Calculated properties

According to r2SCAN with HSE06 band edges, an As substitutional on Ge (As_Ge) in Ge1 O6 Se2 (space group P2₁/c, no. 14) has a full width at half maximum of the emission band at 300 K for hole capture at charge -1 of 0.70 eV. According to r2SCAN+rVV10 with HSE06 band edges, a Sb substitutional on Mo (Sb_Mo) in MoO₃-II has a full width at half maximum of the emission band at 300 K for hole capture at charge -1 of 0.62 eV. At the r2SCAN+rVV10 with HSE06 band edges level, an Al vacancy (V_Al) in Al4 Cd1 S1 Sb4 (space group R3m, no. 160) (position 3a, x/a = 0, y/b = 0, z/c = 0.79) shows a full width at half maximum of the emission band at 300 K for electron capture at charge -1 of 0.27 eV. According to r2SCAN with HSE06 band edges, C on P's site in HgPbP14 (space group Pnma) (site 4c at 0.09 0.25 0.39) (remark: further charges may be stable) has a full width at half maximum of the emission band at 300 K for electron capture at charge 0 of 0.29 eV.